Crystal  Symmetry  Case  Method  Remark  Result
orthorhombic Ni<sub>2</sub>Si  #62  Sn-on-Ni substitution, the lowest of the inequivalent sites  r2SCAN meta-GGA  -  Bader charge of Sn 0.60 e; magnetic moment of Sn 0 μB; relaxation volume 13.2 Å³; shortest Sn-Ni distance 2.53 Å; shortest Sn-Si distance 2.61 Å
(110) CoF<sub>2</sub>  -  reaction Co(CH3)* + F* → Co vacancy + CoF(CH3)(g) at a top Co atom (originally bonded to 5 F), 1.25 nm² cell  rev-vdW-DF2//r²SCAN+rVV10  not checked against measurements; its electronic state is in doubt  desorption energy of the etch product 2.72 eV
α-cristobalite SiO<sub>2</sub>(101) slab with single (Q3) silanols at a coverage of 4.9 nm⁻²  -  O atom (in ClHO2V; bonded to V) of the adsorbed product of the step O-VOCl2* + H2O → O-VOCl(OH)* + HCl (earlier: VOCl3 binds at O-H and loses Cl as HCl), coverage 0.61 per nm²  r²SCAN+rVV10  the product may have lower forms  bond length O-V 1.57 Å; height above the adsorbate-free surface's top heavy atom 1.9 Å
decomposition of surface-bound CHNH to surface-bound CNH and hydrogen adatom on Pt(111)  -  -  RPBE//rev-vdW-DF2  -  activation barrier from the adsorbed reactant 1.09 eV
clean Ir(111)  -  ordered monolayer of the carboxylic acid C13H23F3O2 (R-COOH → RCOO* + ½ H2, R = 12,12,12-trifluorododecyl), 3.93 molecules per nm², 1 per cell  r²SCAN+rVV10 on rev-vdW-DF2 geometries  not checked against measurements  work function of the uncoated surface 5.63 eV
surface obtained by adding 8.4 H atoms per nm² to the bare (100) face of TiN  -  recoil ejection of TiH from the surface, kick along the outward normal to the group TiH as a whole, which has 4 Ti-N and 1 Ti-H bonds to the surface and whose Ti lies 2.78 Å below the highest atom, 0.71 nm² cell at 0 K, one trajectory after a recoil of 8.8 eV  r²SCAN molecular dynamics  -  rise of the TiH (at 108.99 fs) 3.52 Å; rise of the TiH (at 138.99 fs) 4.01 Å; rise of the TiH (at 174.99 fs) 4.50 Å; rise of the TiH (at 216.99 fs) 5.01 Å
pristine Cu(111) after an uptake of 6.1 F atoms nm⁻²  -  recoil ejection of Cu from the surface, kick along the outward normal to the Cu atom, which has 9 Cu-Cu and 1 Cu-F bonds to the surface and lies 1.44 Å below the highest atom, 0.66 nm² cell at 0 K, one trajectory after a recoil of 5.739 eV  r²SCAN molecular dynamics  may be off, as the trajectory didn't conserve energy well  kinetic energy of the Cu along the normal (at 123.64 fs) 1.16 eV; kinetic energy of the Cu along the normal (at 149.79 fs) 0.83 eV; kinetic energy of the Cu along the normal (at 185.75 fs) 0.42 eV
AlN(10-10):OH,H (one OH per top Al, one H per top N) + 6.5 HCl nm⁻²  -  removal of one surface atom as AlCl3(g), 0.93 nm² cell  RPBE//r²SCAN+rVV10  not checked against measurements; a rebuilt layer, which a real surface needn't reach; an upper bound; the starting surface has a lower form  removal energy (at the easiest site found, with any ligands taken from the surface) 2.06 eV
IrAl  Pm-3m  randomly placed interstitial N atoms, 11.8 per 100 lattice sites, begun on the site that a DFT search chose  r²SCAN on PBEsol geometries  the interstitials may not be on their most stable site; many interstitials left their starting site; not fully relaxed  change in energy per interstitial (if begun instead on the site that a learned potential chose) -0.05 eV
reaction Mo(CO)* → Mo* + CO* on Mo/Si-terminated tetragonal MoSi2(110)  -  -  RPBE//rev-vdW-DF2  this method puts whole depositions too far uphill  reaction energy (each species adsorbed separately) -0.20 eV
α-Al<sub>2</sub>O<sub>3</sub>  -  Cl-Zr pair (Cl<sub>O</sub>–Zr<sub>Al</sub>), charge +1, spin 1/2, about C1 symmetry, nucleus: Al with 6 O at 1.80 to 1.99 Å, 3.18 Å from the atom with the most spin  DD-PBE0 on HSE06 geometries  the isotropic part lacks core polarization  isotropic ²⁷Al hyperfine coupling a 14.5 MHz; axial ²⁷Al hyperfine coupling b (A∥ = a + 2b) 0.80 MHz
amorphous phase of In-Ga-Zn-O with 1:1:2 cation stoichiometry  -  O atom (bonded to 1 Ga and 2 Zn; 1.60 Å from the defect) at interstitial H (charge +1; as a hydroxyl; nearest metals Ga at 2.5 Å, In at 2.7 Å, Zn at 2.7 Å, Zn at 2.7 Å and Zn at 2.9 Å)  HSE06 on r²SCAN geometries  such values missed their lab check; a learned potential made the glass  quadrupole coupling C_Q of ¹⁷O -2.70 MHz
zincblende BN  -  C-H pair (C<sub>B</sub>–H<sub>i</sub>), charge -1, spin 1/2, about Cs symmetry, nucleus: C with 1 H at 1.03 Å and 2 N at 1.44 Å, part of the defect and with the most spin  r²SCAN on HSE06 geometries  this charge is never the stable one  net spin on the atom (in its Voronoi cell) 0.446 electrons
amorphous InGaZnO<sub>4</sub> slab bearing 6.9 OH per square nanometer of surface  -  band of the antisymmetric Mo-O stretch of O bonded to Mo (one mode per cell) at the reacting site before the step O-MoO2Cl* + H2O → O-MoO2(OH)* + HCl (earlier: MoO2Cl2 binds at O-H and loses Cl as HCl), 1.2 nm² cell  DFT (PBEsol)  not checked against measurements; one small patch, and a learned potential made the glass; rough, from few k-points  infrared intensity (per cell, summed over both in-plane directions) 470 km/mol
elementary step SiF<sub>2</sub>I* → SiFI* + F* at the Co/Si-terminated (110) surface of CoSi<sub>2</sub>  -  -  optB88-vdW//rev-vdW-DF2  not checked against measurements  reaction energy (each species adsorbed separately) 0.54 eV
single Pt adatom at a type-A step edge (square microfacet) of Pd(111)  -  -  DFT (PBEsol)  the same calculation in r2SCAN+rVV10 missed its lab check on barriers; the adatom is metastable, as it's lower once it enters or rearranges the surface  hopping barrier on the upper terrace 0.154 eV; hopping barrier along the step's foot 0.684 eV; barrier for descending the step by a hop, from its upper edge 0.737 eV; Ehrlich-Schwoebel barrier by a hop (descent saddle less terrace saddle) 0.491 eV; barrier for descending the step by exchange, from its upper edge 0.246 eV; Ehrlich-Schwoebel barrier by exchange (descent saddle less terrace saddle) -0.001 eV